Simulation summary

4H-SiC in P63mc, B_Si–B_Si, 4H, q = 0, C1 defect symmetry | PBEsol at r2SCAN's lattice | minimum B-C bond distance at the defect site: 1.614 Å | ⟨d(B–C)⟩ (3 neighbors, defect B with the larger minimum B–C distance): 1.637 Å